First-principles data

At the DFT (r2SCAN) level, Mg3Ga9Al2 [Immm] shows an electric field gradient V_zz at Al of 0.80 ×10²¹ V/m², an Al-site field-gradient asymmetry parameter of 0.36, a modulus of the aluminum nuclear quadrupole coupling e²Qq/h of 2.82 MHz and a highest pure quadrupole resonance frequency of aluminum of 0.827 MHz.